Computed values

Calculations on alpha-Fe with PBE yield a DOS near E_F (about ±0.2 eV) of 0.959 states/eV per atom, a mean magnitude of the group velocity on the Fermi surface of 3.955 10⁵ m/s, a DOS spin polarization near E_F of 47.87 %, a Hill-averaged shear modulus G_H of 88.45 GPa, a modulus of elasticity (Hill average) of 230.2 GPa and an elastic stiffness constant C11 of 276.8 GPa. Experimentally, it has a shear modulus of 81 GPa (bcc), a Young's modulus of 211 GPa (electrolytic iron) and a C11 of 237 GPa (α, bcc, single crystal, 298 K).

Calculations on monoclinic ordered Na0.5Li0.5Sn2As2 (No. 10) (+1.6% equibiaxial strain in (001), other strain components zero) with PBE yield a DOS near E_F (about ±0.2 eV) of 0.346 states/eV per atom, a strain-induced change in total energy of 3.768 meV per atom and a mean in-plane stress σ_∥ (positive = tensile) of 1.476 GPa.

Calculations on rhombohedral ordered Hf0.6Zr0.4N (No. 166) (-1.5% isotropic strain within the (0001) plane) with PBE yield a DOS near E_F (about ±0.2 eV) of 0.330 states/eV per atom, a strain-induced change in total energy of 7.880 meV per atom and a mean in-plane stress σ_∥ (positive = tensile) of -7.070 GPa.

Calculations on tetragonal Pb2ZrRuO6 (No. 123) with LDA yield a DOS near E_F (about ±0.2 eV) of 0.491 states/eV per atom.

With PBE, we obtain for tetragonal ordered Hf0.5Ti0.5N (No. 123) a DOS near E_F (about ±0.2 eV) of 0.404 states/eV per atom and a mean magnitude of the group velocity on the Fermi surface of 7.418 10⁵ m/s.

Calculations on L12 TaCo3 (No. 221) (at 1.5 gigapascals) with PBEsol yield a DOS near E_F (about ±0.2 eV) of 0.980 states/eV per atom, a mean magnitude of the group velocity on the Fermi surface of 2.542 10⁵ m/s, a Drude plasma energy ħω_p averaged over directions of 4.467 eV and a ⟨ρλ⟩ (orientational average) of 9.269 10⁻¹⁶ Ω m².

Calculations on cubic BiSe (No. 225) with PBE yield a DOS near E_F (about ±0.2 eV) of 0.750 states/eV per atom and a mean magnitude of the group velocity on the Fermi surface of 9.448 10⁵ m/s.

Calculations on tetragonal Ca2AuGaO4 (No. 123) with LAK yield a DOS near E_F (about ±0.2 eV) of 0.142 states/eV per atom.

With PBE+D3(BJ), we obtain for trigonal Ga4N3P (No. 156) (-4.5% isotropic strain within the (10-10) plane) a DOS near E_F (about ±0.2 eV) of 0.045 states/eV per atom.

Calculations on rhombohedral RhPt (No. 166) (+0.8% isotropic strain within the (0001) plane) with PBEsol yield a DOS near E_F (about ±0.2 eV) of 1.664 states/eV per atom, a mean magnitude of the group velocity on the Fermi surface of 4.305 10⁵ m/s, a strain-induced change in total energy of 2.513 meV per atom and a mean in-plane stress σ_∥ (positive = tensile) of 3.899 GPa.

Calculations on SiC (P-6m2) with rSCAN yield a DOS near E_F (about ±0.2 eV) of 0.261 states/eV per atom, a mean magnitude of the group velocity on the Fermi surface of 11.40 10⁵ m/s and an energy difference ΔE with respect to the zincblende phase of 1466 meV per atom.

Calculations on trigonal Pt2Al3 (No. 164) with rVV10 yield a DOS near E_F (about ±0.2 eV) of 0.179 states/eV per atom.